Simulation summary

Formula; Symmetry; Theory; Bulk modulus K [GPa]
Ru2Ni3Al2Si3; Amm2; r²SCAN; 223
Sr3YPd4; Cm; PET-MAD-S 1.6 (machine-learned potential); 50
V2Mo2Si7Ge; Cm; r²SCAN; 196
Sr2Ag2NiO2Se2; I4/mmm; CHGNet 0.3.0 (machine-learned potential); 58
PdNi2Ge2Si; P4mm; HSE06; 144
half-Heusler ZrNiGe; F-43m; MACE-MPA-0 (machine-learned potential); 154
La4Y4Bi3Sb; I4mm; PBEsol; 58
NaCuZnSnS4; I-4; PET-MAD-S 1.6 (machine-learned potential); 56
Nb3Rh7; C2/m; PBEsol; 269
Sc2IrCrO8; Cmmm; MACE-MPA-0 (machine-learned potential); 162
Mg2ZnHgSe4; Cm; MACE-MPA-0 (machine-learned potential); 46
Ge2Si7C; Imm2; GAM; 95
Zr3TiCo4Ge4; Pm; PET-OMat-S (machine-learned potential); 155
AlGa2Si3P3; Cm; PET-OMat-S (machine-learned potential); 80
Na2TaVSe4; P-6m2; MACE-MPA-0 (machine-learned potential); 54
Ag2ZnSnS4; Pmc21; PBEsol; 61